Calculated properties

Formula & Space group & Case & Theory & Remark & Result \\
\hline
monoclinic In3GaNSb3 & Pm & - & r²SCAN & - & lowest ω_opt(Γ) (< 0 if imaginary) 27.39 cm⁻¹ \\
hexagonal Zr3IrAu2Zn3 & P-62m & - & MACE-MPA-0 (machine-learned potential) & - & ΔHf -0.5 eV per atom \\
trigonal GaAl2P3 & P3m1 & at 4 GPa & HSE06 & - & calculated band-gap energy 2.2 eV \\
V3In & Pm-3n & at 6 GPa & MACE-MPA-0 (machine-learned potential) & - & atomic volume 15 Å^3/atom \\
tetragonal WRuIr2 & P4/mmm & - & PBEsol & - & atomic volume 14 Å^3/atom \\
monoclinic NbSn2PtS8 & P2/m & - & optPBE-vdW & - & ΔHf -0.6 eV per atom \\
InGaCdO4 & Imma & - & r²SCAN & - & atomic volume 13 Å^3/atom \\
ZrSn2S3Se3 & P3m1 & -0.5% biaxial strain in the (0001) plane & HSE06+D3(BJ) & - & calculated lowest direct band-gap energy E_dir 1.450 eV; E_strained − E_unstrained 0.579 meV per atom; mean in-plane stress σ∥ (positive = tensile) -0.819 GPa \\
InGa2AsP2 & I-4m2 & - & PET-MAD-S 1.6 (machine-learned potential) & - & C44 50.71 GPa; ν_VRH 0.258; empirically estimated Vickers hardness 5.868 GPa; longitudinal wave velocity of the polycrystalline aggregate 5.017 km/s; polycrystalline shear wave velocity 2.866 km/s; Debye characteristic temperature from elastic data 334.0 K \\
Hf2V3Cu & R-3m & - & PBEsol & - & lowest ω_opt(Γ) (< 0 if imaginary) 123.4 cm⁻¹ \\
rhombohedral In3AlP3Sb & R3m & - & HISS & - & atomic volume 26 Å^3/atom \\
CaMnS2O8 & C2/m & on the lattice of CaCoS2O8 & MACE-MPA-0 (machine-learned potential) & without LO-TO splitting & highest optical phonon frequency at Γ 1176 cm⁻¹ \\
monoclinic CuCl3 & C2/m & -1.2% [001] uniaxial strain & r²SCAN+D3(BJ) & - & unit cell dimension a 5.955 Å; unit cell dimension b 10.29 Å; unit-cell parameter c 5.904 Å; density 3.281 g/cm3; average nearest-neighbour interatomic distance 2.328 Å; minimum first-shell distance around Cu 2.326 Å \\
monoclinic Li2AcBSe3S & Cm & - & r²SCAN & - & atomic volume 21 Å^3/atom \\
rhombohedral PbBrI & R-3m & - & HSE06+D3 & - & atomic volume 41 Å^3/atom \\
monoclinic Sn2Ge3Se2TeS2 & Cm & - & PBEsol & - & ΔHf -0.3 eV per atom \\
tetragonal MnCoSi2 & P4/mmm & - & r²SCAN & - & atomic volume 10 Å^3/atom \\
trigonal InAl3SbAs3 & P3m1 & (10-10)-plane biaxial strain: -3% & LDA & - & atomic volume 24 Å^3/atom \\
trigonal WSn3S6Te2 & P3m1 & - & rVV10 & - & atomic volume 24 Å^3/atom \\
orthorhombic Nb5Mn & Cmmm & - & HSE06 & - & density of states within about 0.2 eV of the Fermi energy 0.767 states/eV per atom; G_Hill 41.34 GPa; modulus of elasticity (Hill average) 115.6 GPa; ν_VRH 0.398; longitudinal wave velocity of the polycrystalline aggregate 5.313 km/s; polycrystalline shear wave velocity 2.187 km/s \\
BiSc3In2N6 & P3m1 & - & HSE06 & - & ΔHf -0.7 eV per atom \\
monoclinic HfVSi2O7 & C2 & at 1.5 GPa & PBEsol & without LO-TO splitting & highest optical phonon frequency at Γ 1175 cm⁻¹ \\
monoclinic MgAgAl4 & C2/m & (001)-plane biaxial strain: +1.6% & PBEsol & - & density of states within about 0.2 eV of the Fermi energy 0.376 states/eV per atom; mean in-plane stress σ∥ (positive = tensile) 1.323 GPa \\
trigonal W2VSe4Te2 & P3m1 & - & rVV10 & - & magnetic moment per atom 0.1 μB per atom \\